Calculated properties

PBEsol+DMFT predicts that FeCoAs in P-62m has a calculated band gap of 0.00 eV.
PET-OMAD-S (machine-learned potential) predicts that BeHgGe2As4 in P1 has a v_t (polycrystal) of 2.319 km/s and a Debye temperature from elastic wave velocities of 273.9 K.
HISS gives C18H10Br2N2 in P21/c a calculated band gap of 3.15 eV.
HSE gives MgLaNi2Sn2 in P-3m1 (remark: doubtful: it includes the strain energy of another functional's geometry) an E_form of -0.56 eV atom⁻¹.
r²SCAN predicts that CoAg4Cu3 in P3m1 has an E_form of 0.20 eV atom⁻¹.
HSE06+D3 predicts that 3R-MoS2 in R3m (+3% shear strain between [1-100] and [0001]) has a mean nearest-neighbor separation of 2.380 angstrom, a shortest Mo nearest-neighbour distance of 2.379 angstrom and a maximum first-shell Mo–neighbour separation r_max of 2.383 angstrom.
PBEsol+SOC predicts that SnGe in Amm2 has an average DOS within approximately ±0.2 eV of the Fermi level of 0.391 states/eV per atom.
HSE06+D3(BJ) predicts that Mo2NbVSe8 in Pmm2 has a calculated band gap of 0.00 eV.
r²SCAN predicts that K2TcF6 in P-3m1 (on the lattice of Ag2TcF6) has a calculated band gap of 0.00 eV.
mBEEF predicts that Mo4NiGaC2 in P-6m2 has an E_form of 0.03 eV atom⁻¹.
HSE predicts that LaPtSbO6 in P-31m has a ΔE relative to the P312 configuration of 53.53 meV/atom.
LDA gives YCrNi6 in P4/mmm an E_form of -0.10 eV atom⁻¹.
r²SCAN+rVV10 gives SnTa2Te5Se in Cm an average DOS within approximately ±0.2 eV of the Fermi level of 0.365 states/eV per atom.
GGA-PBEsol gives PbCd6S7 in R3m an E_form of -0.56 eV atom⁻¹.
PET-OMAD-S (machine-learned potential) gives Au4In3Sn3Sb2 in R3m (biaxially strained by -0.5% in the (0001) plane) an elastic strain energy of 0.071 meV/atom and an average in-plane stress (tensile positive) of -0.125 GPa.
MGGAC predicts that RbCoGaF6 in P312 has a largest local magnetic moment (spin contribution) of 2.792 Bohr magnetons.
SevenNet-0 (machine-learned potential) gives In2Tl2Al3As7 in R3m (remark: without LO-TO splitting) a maximum zone-center phonon frequency (no LO-TO splitting) of 306 cm-1.
LC-ωPBE predicts that CdSnSeTe in P63mc has a calculated direct band gap of 4.630 eV.
HSEsol gives Al2TeSe in P-6m2 (with the lattice vectors of Ga2TeSe) a calculated band gap of 1.36 eV.
AM05 predicts that Pd2PtZn2O8 in C2/m has a calculated direct band gap of 1.026 eV.
r²SCAN+D3(BJ) gives Hf2NbSe2Te4 in P3m1 (+4.5% biaxial strain in the (0001) plane) a volume per atom of 29.2 Å3/atom.
MACE-MPA-0 (machine-learned potential) gives LiIr2CuO6 in R3 a single-crystal elastic constant C44 of 81.22 GPa, a Poisson's ratio (Hill) of 0.361, a longitudinal wave velocity of the polycrystalline aggregate of 5.267 km/s, a v_t (polycrystal) of 2.459 km/s and a Debye temperature from elastic wave velocities of 379.2 K.
PET-OMAD-S (machine-learned potential) predicts that YRu in R-3m (remark: without LO-TO splitting) has a maximum zone-center phonon frequency (no LO-TO splitting) of 199 cm-1.
r²SCAN+rVV10 gives CBr3F3Ge in C2/m (at 3 GPa) a volume per atom of 19.8 Å3/atom.
MGGAC predicts that RbKPb2As2 in P3m1 has a calculated band gap of 0.81 eV.
r²SCAN gives TiRuNi3Al3 in Amm2 (under uniaxial strain of -0.8% in the [100] direction) a volume per atom of 12.5 Å3/atom.
r²SCANh gives InMnGaCl6 in P312 (magnetic ordering: ferromagnetic) a largest local magnetic moment (spin contribution) of 4.535 Bohr magnetons.
GGA-PBEsol predicts that CrRu2ZnN in P4/mmm (remark: doubtful) has a bulk modulus B_0 of 244 GPa.
r²SCAN+D3(BJ) predicts that TaMo4Se10 in P1 has an E_form of -0.78 eV atom⁻¹.
PET-MAD-S 1.6 (machine-learned potential) gives Sr2HFBr2 in P-4m2 an E_form of -2.57 eV atom⁻¹.
GGA-PBEsol predicts that SrPbTeO6 in P312 has a reciprocal of the direction-averaged inverse hole effective mass of 4.255 mₑ, a VRH shear modulus G of 38.99 GPa, a modulus of elasticity (Hill average) of 101.7 GPa, a single-crystal elastic constant C11 of 188.2 GPa and a single-crystal elastic constant C12 of 100.4 GPa.
HSE06+D3(BJ) predicts that Ag2IrBr6 in R-3 has an E_form of -0.52 eV atom⁻¹.